Computed values

| formula | space group | case | theory | remark | result |
|---|---|---|---|---|---|
| Sr2W3O8 | C2/m | -3.6% biaxial strain in the (010) plane, other dimensions held | r²SCAN | - | ⟨d_NN⟩ 2.052 angstrom; shortest bond length from W to its first coordination sphere 1.989 angstrom; longest W bond length in the first coordination shell 2.127 angstrom |
| VRuCoGa | F-43m | - | SevenNet-l3i5 (machine-learned potential) | without LO-TO splitting | highest Γ-point phonon frequency 195 cm^-1 |
| PbGe3S4 | Pmmm | - | HSE06 | - | DOS within ~0.2 eV of E_F 0.008 states/eV per atom |
| Ni2PdAuSn2 | P4/nmm | - | rMS-RPBEl | - | DOS within ~0.4 eV of E_F 0.582 states/eV per atom |
| Al3BNP3 | Cm | +1% biaxial strain in the (010) plane | mBEEF | - | median optical transition energy E_med 5.495 eV |
| Zr2RuNiBi2 | I-42d | - | SevenNet-0 (machine-learned potential) | - | atomic volume 21.7 A^3/atom |
| MgScAlHfO6 | R3 | on the lattice of MgAlGaHfO6 | r²SCAN | - | bulk elastic modulus 244 GPa |
| Pd6Si | P4/mmm | at 2 GPa | HSE06 | - | DOS within ~0.2 eV of E_F 0.312 states/eV per atom |